Simulation summary

As1 Ga1 Hf4 N2 in P-6m2 was studied in LDA, where its density of states within about 0.2 eV of the Fermi level equals 0.314 states/eV per atom. A substitutional Sn impurity at the Al site (site 1 of 3) in Al4 Cu3 La2 Pd1 in P-4m2 (1/16 substitution) was studied in mBEEF, where its density of states within about 0.4 eV of the Fermi level equals 0.616 states/eV per atom. Within PBEsol, a substitutional Ga impurity at the Zn site (site 2 of 3) in Cd1 Hg2 S6 Zn3 in P3m1 (1/9 substitution) is found to have a theoretical gap between filled and empty levels of 0.000 eV. Within r2SCAN, a (001) slab of Fe4 P2 Sc1 in P42/mnm (8.8 Å thick film) (remark: doubtful: it includes the strain energy of another functional's geometry) is found to have a surface energy of 1.9 J/m². Neutral Sc on the La site in La1 O3 Sc1 in P-6m2 (pure-element reservoirs, 45-atom supercell) was studied in HSE06 (remark: doubtful: it includes the strain energy of another functional's geometry), where its formation energy equals -0.3 eV. A substitutional Bi impurity at the Te site (site 3 of 4) in Cd3 Mg3 S2 Te4 in P1 (1/12 substitution) was studied in r2SCAN, where its lattice constant a equals 4.377 Å, its lattice constant b equals 8.925 Å, its lattice constant c equals 9.883 Å, its mean distance from the doped site to its 4 nearest neighbours equals 2.840 Å and its change in volume per atom equals 0.329 %. A substitutional Cl impurity at the F site in F6 In1 Na1 Ti1 in P312 (1/18 substitution) was studied in r2SCAN, where its substitution energy equals 2.2 eV. Within r2SCAN, a neutral N vacancy (site 1 of 2) in Hf4CN3 in P4/mmm (32-atom cell, from the pure elements) (remark: doubtful) is found to have a formation energy of 3.6 eV. Within HSEsol, a substitutional As impurity at the O site (site 1 of 4) in Cu1 O7 P2 Zn1 in C2 (1/28 substitution) is found to have a theoretical widest gap near the Fermi level of 1.950 eV, a theoretical gap between filled and empty levels of 1.826 eV, a net spin moment of the cell of 3 μB and a largest spin moment on one atom of 0.799 μB. A (10-10) slab of Ir1 Pd1 Rh1 in P-3m1 (7.0 Å thick film) was studied in HSE03, where its density of states within about 0.2 eV of the Fermi level equals 0.979 states/eV per atom. Ge1 Mn1 O5 Y1 in P-1 was studied in PBEsol+DMFT, where its largest lasting moment of a d shell in the paramagnet equals 3.904 μB and its largest instantaneous moment of a d shell equals 3.979 μB. Within vdW-DF2, a (001) slab of Al1 Ni6 Ti5 in Immm (17.9 Å thick film) is found to have a work function of 4.2 eV. A (100) slab of Cu1 Ga3 Ir4 in I4/mmm (10.6 Å thick film) was studied in r2SCAN, where its mean distance to the nearest neighbour equals 2.546 Å, its distance between the film's outermost nuclei equals 8.869 Å and its shortest distance between two atoms equals 2.491 Å. inverse spinel NiAl2O4 in Imma was studied in PBEsol, where its largest spin moment on one atom equals 1.531 μB. Within r2SCAN, a neutral Sc vacancy (next to 12 Fe, 1 Sc and 3 Ti) in Fe8 Sc3 Ti1 in R3m (supercell size: 36 atoms) (remark: doubtful) is found to have a mean outward shift of the defect site's first shell of neighbours of -0.023 Å and a largest shift of a host atom of 0.117 Å. Within PBEsol, N4 Ti1 V3 in Pm-3m is found to have a formation energy of -1.4 eV per atom. A (110) slab of L21 TiPd2In (4.5 Å thick film) was studied in MS-B86bl, where its work function equals 4.2 eV. Within r2SCAN, Al1 Ga3 Ir2 Zr2 in Cm is found to have a density of 9.981 g/cm³, a mean distance to the nearest neighbour of 2.591 Å, a lattice constant a of 9.735 Å, a lattice constant b of 4.208 Å, a lattice constant c of 6.523 Å and a β of the conventional cell of 90.33 °. Mn substituting for Ir in SrRu2IrGa4 in R-3m (1 in 4) was studied in PET-OMat-S (machine-learned potential), where its substitution energy equals 0.4 eV. Within rev-vdW-DF2, Ba1 Pt1 Sr1 in P3m1 (remark: doubtful) is found to have a mean Fermi velocity of 3.856 10⁵ m/s. The (001) surface of HfCo4Ge6 in I-42m (8.5 Å film) was studied in MACE-MPA-0 (machine-learned potential), where its surface energy equals 1.3 J/m². Within SCAN, a substitutional Sn impurity at the Te site in β-TeO3 (1/8 substitution) (remark: doubtful: it includes the strain energy of another functional's geometry) is found to have a substitution energy of 1.9 eV. Within vdW-DF-cx, Cd5 Hg1 Mg4 Te10 in C222 (remark: doubtful: it includes the strain energy of another functional's geometry) is found to have an energy of mixing from Mg2Cd3Te5 and Mg2Hg3Te5 in the I-4m2 structure of 0.013 meV/atom. Within r2SCAN+SOC, a (10-10) slab of MgZn2-type ScTc2 (4.5 Å thick film) (remark: doubtful: it includes the strain energy of another functional's geometry) is found to have a surface energy of 2.4 J/m².